DFT results

r2SCAN+SOC predicts that InGaSbAs in Cc has an energy of mixing from InGaAs2 and InGaSb2 in the I-42d structure of 14.60 meV/atom.
optB88-vdW predicts that In2Ga2Sb3As in C2 (remark: doubtful: it includes the strain energy of another functional's geometry) has an energy of mixing from InGaAs2 and InGaSb2 in the I-42d structure of 10.25 meV/atom.